Q: What does PET-MAD-S 1.6 (machine-learned potential) give for Zn4SeS2Te in I-4 (+2% biaxial strain in the (100) plane)?
A: The atomic volume is 22.8 Å³ per atom.

Q: What does WC give for potassium sodium platinum hydride (KNa3Pt2H4) in P-4m2, No. 115?
A: The calculated band gap is 1.20 eV.

Task: estimate the HSE result for Cs1 F6 Ge1 Li1 in P312, No. 149 (+3% biaxial strain in the (0001) plane, other dimensions held) (remark: without LO-TO splitting).
Answer: highest phonon wavenumber at q = 0 (without LO–TO splitting) 605 cm⁻¹

Q: What does PET-OMAD-S+D3(BJ) (machine-learned potential) give for indium gallium aluminum antimonide (InGaAl2Sb4) in P-4m2, No. 115 (at 1 GPa)?
A: The lowest optical-branch frequency at the BZ center (negative for an imaginary mode) is 37.47 cm⁻¹, the direction-averaged lattice contribution to the thermal conductivity at room temperature is 9.948 W/m·K, the κL perpendicular to c at room temperature is 11.21 W/m·K, the lattice contribution to the c-axis thermal conductivity at room temperature is 7.430 W/m·K and the average lattice thermal conductivity of the isotopically pure crystal at room temperature is 10.03 W/m·K.

Task: estimate the LDA result for calcium aluminum nitride (Ca3AlN) in Pm-3m, No. 221.
Answer: lowest optical-branch frequency at the BZ center (negative for an imaginary mode) 149.2 cm⁻¹

Q: What does r²SCAN give for Li3Ag2AuF6 in C2/m?
A: The mean distance between the lithium site and the 6 closest atoms is 2.015 angstrom.

Task: estimate the MACE-MPA-0 (machine-learned potential) result for niobium carbide (Nb3C2) in P4/mbm, No. 127 (remark: without LO-TO splitting).
Answer: highest phonon wavenumber at q = 0 (without LO–TO splitting) 564 cm⁻¹

Task: estimate the LDA result for iron monophosphide in Cmcm, No. 63.
Answer: N(E) within ~0.2 eV of EF 0.649 states/eV per atom and avg. Fermi velocity vF 3.251 10⁵ m/s

Task: estimate the r²SCAN result for TaMo5 in Cmmm (at 15 GPa).
Answer: maximum first-shell bond length around molybdenum 2.714 angstrom and volume change -5.020 %

Q: What does optPBE-vdW give for zinc indium chloride (ZnIn2Cl4) in C2/m, No. 12?
A: The enthalpy of formation is -1.15 eV atom⁻¹.

Task: estimate the PET-OMat-S (machine-learned potential) result for Cu2Pt in Fd-3m.
Answer: enthalpy of formation -0.05 eV atom⁻¹

Q: What does HLE16 give for calcium lanthanum niobium oxide (Ca2LaNbO6) in I4/m, No. 87 (remark: doubtful)?
A: The electron effective mass m* is 6.69 m₀.

Q: What does GFN1-xTB (tight binding) give for B4 N1 P3 in Imm2, No. 44 (+1% biaxial strain in the (010) plane) (remark: without LO-TO splitting)?
A: The highest phonon wavenumber at q = 0 (without LO–TO splitting) is 1025 cm⁻¹.

Q: What does r²SCAN give for bismuth tantalate in P2/c, No. 13?
A: The ω_max(Γ) of the simulation cell is 760.3 cm⁻¹.

Task: estimate the r²SCAN result for lanthanum titanium arsenide (LaTiAs2) in R-3m, No. 166.
Answer: N(E) within ~0.2 eV of EF 0.624 states/eV per atom, avg. Fermi velocity vF 3.670 10⁵ m/s, free-carrier plasma energy averaged over all directions 3.563 eV, in-plane Drude plasma frequency 3.439 eV, Drude ħω_p (c-axis component) 3.798 eV and direction-averaged resistivity scaling figure of merit (ρ0λ) 16.82 10⁻¹⁶ Ω m²

Q: What does GGA-PBEsol give for lanthanum vanadate in P4/nbm, No. 125 (at 3 GPa)?
A: The static dielectric constant is 16.3.

Q: What does r²SCAN give for N1 O2 Sc1 Ti1 in I2_12_12_1, No. 24?
A: The atomic volume is 10.7 Å³ per atom.

Task: estimate the GGA-PBEsol result for iron nickel sulfide (FeNi2S4) in C2/m, No. 12 (on the lattice of FeNi2Se4) (remark: doubtful: it relaxed to a cell whose proportions differ from the given one's by over 8%).
Answer: N(E) within ~0.2 eV of EF 0.835 states/eV per atom, spin polarization ratio near the Fermi energy -26.13 % and maximum atom-resolved spin moment 2.267 μ_B

Task: estimate the r²SCAN result for K1 Se1 Te1 Y1 in R3m, No. 160.
Answer: enthalpy of formation -1.86 eV atom⁻¹

Task: estimate the r²SCAN result for As1 Ga1 In5 P1 Sb4 in Cm, No. 8 (+1% uniaxial strain along [100]).
Answer: energy difference ΔE with respect to the unstrained lattice 0.503 meV per atom and uniaxial normal stress (compression negative) 0.518 GPa

Q: What does HSE give for Ga7 P4 Sb3 in R3m, No. 160 (remark: doubtful: the gap is so narrow that the bands may be inverted)?
A: The electron effective mass m* is 0.09 m₀.

Task: estimate the GGA-PBEsol result for germanium nitride in I-43d, No. 220.
Answer: enthalpy of formation -0.11 eV atom⁻¹
Experiment gives Ge3N4 (phase not stated) a formation enthalpy of -65.3 kJ/mol (298 K).

Task: estimate the MN15-L result for AuAlS2 in R-3m (+1% biaxial strain in the (0001) plane).
Answer: calculated band gap 2.43 eV

Task: estimate the r²SCAN result for BAl6P6As in R3m.
Answer: harmonic mean of the directional hole effective masses 0.399 m₀